Hf2PtZn [P4mm], on the lattice of Ti2PtZn
functional: PBE
mean density of states in a window of roughly ±0.2 eV centred on E_F: 0.519 states/eV per atom
average Fermi velocity: 4.511 10⁵ m/s

cubic BiFeO3
functional: PBE
mean density of states in a window of roughly ±0.2 eV centred on E_F: 0.528 states/eV per atom
spin polarisation of the electronic states near the Fermi level: -59.58 %
maximum local spin moment: 2.626 Bohr magnetons
experiment: BiFeO3 (perovskite, R3c): ordered moment = 3.7 μB (for Fe, neutron diffraction)

La-Cu-Al compound La2CuAl [P4/mmm], uniaxial strain ∥ [001]: -1.5%
functional: LDA
mean density of states in a window of roughly ±0.2 eV centred on E_F: 0.883 states/eV per atom
average Fermi velocity: 3.185 10⁵ m/s

NbMoSe2Te2, sheet, -1.5% biaxial strain in its plane
functional: PBE
mean density of states in a window of roughly ±0.2 eV centred on E_F: 0.492 states/eV per atom
energy relative to the unstrained structure: 3.807 meV per atom
average in-plane stress (tensile positive): -1.197 N/m

LuOs2Si2 (lutetium osmium silicide) [I4/mmm], +1.5% isotropic strain within the (100) plane
functional: PBEsol
mean density of states in a window of roughly ±0.2 eV centred on E_F: 0.596 states/eV per atom
energy relative to the unstrained structure: 6.929 meV per atom
direction-averaged in-plane stress σ_ip (positive for tension): 4.537 GPa

ZrWN2 (zirconium tungsten nitride) [R-3m]
functional: PBE
mean density of states in a window of roughly ±0.2 eV centred on E_F: 0.454 states/eV per atom
average Fermi velocity: 6.317 10⁵ m/s

zinc-blende TaC
functional: PBEsol
mean density of states in a window of roughly ±0.2 eV centred on E_F: 0.361 states/eV per atom
average Fermi velocity: 6.931 10⁵ m/s
Voigt–Reuss–Hill shear modulus: 81.73 GPa
Young's modulus E in the Hill approximation: 219.9 GPa
relative energy (rocksalt phase = 0): 623.8 meV per atom
experiment: TaC (Fm-3m): shear modulus = 221 GPa, Young's modulus = 579 GPa

BiSb (bismuth antimonide) [F-43m]
functional: rSCAN
mean density of states in a window of roughly ±0.2 eV centred on E_F: 0.471 states/eV per atom
average Fermi velocity: 5.482 10⁵ m/s
energy relative to the R3m phase: 286.5 meV per atom